First-principles data

## sodium lithium iodide (Na<sub>3</sub>LiI<sub>4</sub>) (Cmmm, No. 65)
r²SCAN+rVV10 results
hole effective mass along the c axis: 1.4 m₀
hole eff. mass (b direction): 1.6 m₀
effective mass of holes in the a direction: 1.9 m₀

## Rb<sub>2</sub>PtSeS (Imm2, No. 44)
r²SCAN+rVV10 results
effective mass of holes in the a direction: 0.71 m₀
hole effective mass along the c axis: 1.4 m₀
hole eff. mass (b direction): 11 m₀

## BaSb<sub>2</sub>S<sub>4</sub> (P2<sub>1</sub>/c, No. 14)
r²SCAN+rVV10 results
effective mass of holes in the a direction: 0.90 m₀
hole eff. mass (b direction): 2.2 m₀
hole effective mass perpendicular to the ab plane: 9.6 m₀

## Bi3Mn2O7 (Cm)
r²SCAN+U results
hole mass 12° off the ab-plane normal: 0.75 m₀
hole effective mass at 12° from the a axis: 2.2 m₀

## barium iron selenide (Ba<sub>2</sub>FeSe<sub>3</sub>) (Pnma, No. 62)
r²SCAN+rVV10 results
hole effective mass along the c axis: 5.6 m₀
effective mass of holes in the a direction: 12 m₀
hole eff. mass (b direction): 15 m₀

## FrAcO2 (P63/mmc)
r²SCAN results
valence-band hole effective mass within the ab plane: 2.3 m₀
hole effective mass along the c axis: 8.7 m₀

## Ag3TeI (R3)
r²SCAN+rVV10 results
valence-band hole effective mass within the ab plane: 1.1 m₀
hole effective mass along the c axis: 0.68 m₀

## K<sub>2</sub>MnBr<sub>2</sub>Cl<sub>2</sub> (Immm, No. 71)
r²SCAN+U+rVV10 results
hole eff. mass (b direction): 0.79 m₀
effective mass of holes in the a direction: 1.5 m₀